Simulation summary

We ran rev-vdW-DF2 on the CCHC(C)O/Ru(10-15) adsorption system and found that its shortest C-Ru distance (adsorbate C, surface Ru) is 2.02 Å, its shortest O-Ru distance (adsorbate O, surface Ru) is 2.10 Å, its longest C-C bond length in the adsorbate is 1.48 Å, its C-H bond length of the adsorbed species is 1.09 Å and its C-O bond length of the adsorbed species is 1.32 Å.